First-principles data

Crystal & Space group & System & Theory & Remark & Result \\
\hline
gas-phase dissociation MgCpPh⁺ → MgCp⁺ + Ph & - & - & ωB97M-V//ωB97X-D3(BJ) & not checked against measurements & dissociation energy at 0 K 1.92 eV \\
α-In$_{2}$Se$_{3}$-type monolayer of AlInTe$_{3}$ (Te-Al-Te-In-Te from the bottom) & - & relaxation started from the polar configuration with the tetrahedral metal site below the octahedral one & DFT (PBEsol) & not checked against measurements; another form is lower than the polar one & valence band edge referenced to the upper vacuum level -5.342 eV; conduction band edge with respect to the vacuum level above the slab -4.757 eV \\
C-type Y$_{2}$O$_{3}$ & - & complex of Al incorporated on the Y sublattice and Si incorporated on the Y sublattice, C1-symmetric defect with net charge +1 & PBEsol at r²SCAN's lattice & - & ⟨d(Si–O)⟩ over 4 O neighbors of the defect Si 1.694 Å; ⟨d(Al–O)⟩ over 2 O neighbors of the defect Al 1.858 Å \\
gas-phase dissociative ionization e⁻ + MoCpCl(CO) → MoCp(CO)⁺ + Cl + 2 e⁻ & - & - & CCSD(T)//ωB97X-D3(BJ) & not checked against measurements; some of this molecule's thresholds have a large triples correction & thermochemical threshold E$_{th}$(0 K) 10.96 eV \\
α-Al$_{2}$O$_{3}$ & - & La incorporated on the Al sublattice, net spin moment: 1 μB for charge +1, 0 μB for charge 0 & HSE06 hybrid DFT & the carrier changes its orbital on the way; such barriers missed their lab check, and real ones can be far lower & activation barrier for capture of a hole at charge 0, Marcus model 0.05 eV \\
a single In adatom at a B step (with a triangular microfacet) of Pt(111) & - & - & transition-state theory on PBEsol & the same calculation in r2SCAN+rVV10 missed its lab check on barriers & step-edge diffusion hop rate per path along the lower side of the step at 25 °C 1.6e+07 s⁻¹; step-edge diffusion hop rate per path along the lower side of the step at 100 °C 1.6e+08 s⁻¹; step-edge diffusion hop rate per path along the lower side of the step at 250 °C 2.2e+09 s⁻¹; step-edge diffusion hop rate per path along the lower side of the step at 400 °C 9.6e+09 s⁻¹ \\
a Ga dangling bond (backed by two As and one O) near the interface of Al2O3 on cation-terminated In0.5Ga0.5As(001) & - & 0.5 Å into the In0.5Ga0.5As from interface 1, the upper cation-terminated (001) face of In0.5Ga0.5As against Al2O3, total charge 0, reaction: Ga• + H2 → Ga-H + H & HSE06 hybrid DFT & one path at one site in one model; not checked against measurements & reaction energy for infinitely separated reactants and products 1.47 eV \\
N on O's site with added H near the interface of amorphous HfO2 on amorphous In2O3 & - & 5.5 Å into the amorphous In2O3 from interface 1 & r2SCAN meta-GGA & one site in one model; includes a wider rearrangement of the stack; an unsure charge correction; the passivant doesn't stay bonded at the defect; not checked against measurements & binding energy versus interstitial H 4.9 Å into amorphous In$_{2}$O$_{3}$, positive if bound, p-type limit with E$_{F}$ at the a-In$_{2}$O$_{3}$ VBM 0.15 eV; E$_{b}$ (positive if bound) vs. interstitial H 4.9 Å into amorphous In$_{2}$O$_{3}$, E$_{F}$ at mid-gap of amorphous In$_{2}$O$_{3}$ 0.15 eV; binding energy (positive if bound) relative to interstitial H 4.9 Å into the amorphous In$_{2}$O$_{3}$, Fermi level at the CBM of amorphous In$_{2}$O$_{3}$ 0.15 eV \\
lone In adatom on the dehydroxylated, siloxane-reconstructed α-quartz SiO$_{2}$(0001) surface & - & - & r²SCAN+rVV10 & this method missed its lab check on barriers; the search for paths was incomplete; a saddle lies slightly off the traced path & adatom migration barrier for hopping in the most favourable direction 0.070 eV \\
β-Si3N4(0001) with 6.0 OH and 6.0 NH per nm² & - & C atom (bonded to 2 H, C and Al; C-C 1.53 Å, C-Al 2.00 Å) of intact adsorbed AlEt3, coverage 0.67 per nm² & PBEsol ΔSCF on r²SCAN+rVV10 geometries & not checked against measurements; the surface is metastable, as it has a lower form & core-level shift (CLS) of C 1s relative to carbon bonded to 2 H, one C and one Al in the free AlEt3 molecule -0.74 eV \\
clean Ru(0001) & - & N atom (bonded to 2 C and Zr) of intact adsorbed ZrCp(NMe2)3, areal coverage of 0.99 per square nanometer & r²SCAN on r²SCAN+rVV10 geometries & partly dissociated, with a bond stretched by over 18% & Bader charge on N in the ground state -1.29 e \\
the reaction SiCl* → Cl* + Si* on Rh(100) & - & - & r²SCAN+rVV10//rev-vdW-DF2 & not checked against measurements & reaction energy at infinite separation of the adsorbed species -0.38 eV \\
ZrC & #225 & B at a vacancy trap on the C sublattice & r²SCAN+rVV10 on rescaled r²SCAN geometries & not checked against measurements & log10 of the vacancy-to-host-atom ratio at which half of the boron is trapped at 100 °C -33.3; log10 of the vacancy-to-host-atom ratio at which half of the boron is trapped at 400 °C -18.3; log10 of the vacancy-to-host-atom ratio at which half of the boron is trapped at 800 °C -11.3 \\
pair of neutral Os and Ir atoms in vacuum & - & lowest-lying state found, taken as positive with the positive pole at Ir & scalar-relativistic r²SCAN & - & dipole moment at a separation of 0.45 Å -0.50 D; dipole moment at a separation of 0.5 Å -0.49 D; dipole moment at a separation of 0.6 Å -0.96 D; dipole moment at a separation of 0.7 Å 0.16 D; dipole moment at a separation of 0.8 Å -1.17 D; dipole moment at a separation of 0.9 Å -0.82 D \\
AlRh & #221 & substitutional Fe on the Rh sublattice at an anti-phase boundary on (110), fault vector 1/2[1$\bar{1}$1], slid laterally off the ideal configuration & r2SCAN meta-GGA & - & net atomic charge of Fe from Bader analysis, site nearest the fault plane -0.58 e; d$_{NN}$(Fe), site closest to fault plane 2.57 Å; net atomic charge of Fe from Bader analysis, far from the fault -1.49 e; Fe nearest-neighbour distance far from the fault plane 2.522 Å; ΔV$_{rel}$ at a site remote from the fault plane -3.3 Å^3 \\
ZnGaInO$_{4}$ & #10 & complex of Al incorporated on the Ga sublattice and a Ga monovacancy, Ga and Zn ordered in rows, charge -3, C1 symmetry, local vibrational mode: the highest of 2 found about its light atoms, mainly a stretch of O-Al & r2SCAN meta-GGA & its lab check passed, but had no case like this & ¹⁶O → ¹⁸O isotope shift of the harmonic frequency for an O atom 1.75 Å from the defect Al atom -29.5 1/cm \\